First-principles data

ordered W$_{0.5}$Mo$_{0.5}$Pt$_{2}$ [P4/mmm] was studied in DFT (LDA), where its DOS near E$_{F}$ (about ±0.4 eV) equals 0.709 states/eV per atom. Within DFT (LDA), Sn$_{3}$Cd$_{3}$Se$_{2}$Te$_{4}$ [C2/m] (in the Pb$_{3}$Sn$_{3}$Se$_{2}$Te$_{4}$ lattice) is found to have a DOS near E$_{F}$ (about ±0.4 eV) of 0.207 states/eV per atom. Cu$_{4}$ScY$_{3}$Si$_{4}$ [C2/m] was studied in DFT-PBEsol, where its DOS near E$_{F}$ (about ±0.4 eV) equals 0.443 states/eV per atom, its G$_{Hill}$ equals 64.30 GPa, its Young's modulus E in the Hill approximation equals 160.3 GPa, its ω$_{max}$(Γ) of the simulation cell equals 356.9 1/cm, its isotropic Poisson ratio (VRH) equals 0.246 and its v$_{L}$ (polycrystal) equals 5.946 km s⁻¹. AgNa$_{2}$PoF [P4/mmm] was studied in PBEsol+SOC, where its DOS near E$_{F}$ (about ±0.4 eV) equals 0.107 states/eV per atom. Within BEEF-vdW, Zr$_{4}$S$_{3}$SeTe$_{4}$ [P3m1] is found to have a DOS near E$_{F}$ (about ±0.4 eV) of 0.344 states/eV per atom. TiPdSi [P-6m2] was studied in DFT-PBEsol, where its DOS near E$_{F}$ (about ±0.4 eV) equals 0.608 states/eV per atom, its G$_{Hill}$ equals 72.73 GPa, its Young's modulus E in the Hill approximation equals 191.8 GPa, its single-crystal elastic constant C11 equals 312.2 GPa, its single-crystal elastic constant C12 equals 182.0 GPa and its single-crystal elastic constant C13 equals 106.2 GPa. Within DFT-PBEsol, Co2Pt3Cu [P4/mmm] is found to have a DOS near E$_{F}$ (about ±0.4 eV) of 0.978 states/eV per atom, a spin polarization near the Fermi level of -44.46 % and a max. atomic spin moment m$_{s}$ of 1.926 μ_B. Ca3La3AlGa2Si3 [C2] was studied in hybrid DFT (HSE06), where its DOS near E$_{F}$ (about ±0.4 eV) equals 0.383 states/eV per atom. Within DFT (LDA), ordered Ta$_{2.5}$Nb$_{1.5}$Pt [Amm2] is found to have a DOS near E$_{F}$ (about ±0.4 eV) of 1.026 states/eV per atom. Within v2-sregTM, CoRh3Se8 [R-3m] is found to have a DOS near E$_{F}$ (about ±0.4 eV) of 0.754 states/eV per atom. Within BEEF-vdW, ordered SnTe$_{1.25}$Se$_{0.75}$ [P3m1] is found to have a DOS near E$_{F}$ (about ±0.4 eV) of 0.588 states/eV per atom. Within DFT (r2SCAN), Zn7S5SeTe [R3m] is found to have a DOS near E$_{F}$ (about ±0.4 eV) of 0.119 states/eV per atom. Within hybrid DFT (HSE06), HfTa$_{4}$VC$_{6}$ [P$\bar{3}$m1] is found to have a DOS near E$_{F}$ (about ±0.4 eV) of 0.284 states/eV per atom. Within optB88-vdW, HgGaAsTe [Cm] is found to have a DOS near E$_{F}$ (about ±0.4 eV) of 0.099 states/eV per atom. 9R-BaRuO3 [R-3m] was studied in HISS, where its DOS near E$_{F}$ (about ±0.4 eV) equals 0.262 states/eV per atom. Pd$_{2}$Co$_{2}$Sr$_{3}$BaN$_{2}$ [Fmmm] was studied in DFT-PBEsol, where its DOS near E$_{F}$ (about ±0.4 eV) equals 0.467 states/eV per atom, its G$_{Hill}$ equals 36.12 GPa, its Young's modulus E in the Hill approximation equals 93.39 GPa, its ω$_{max}$(Γ) of the simulation cell equals 867.8 1/cm, its isotropic Poisson ratio (VRH) equals 0.293 and its v$_{L}$ (polycrystal) equals 4.445 km s⁻¹.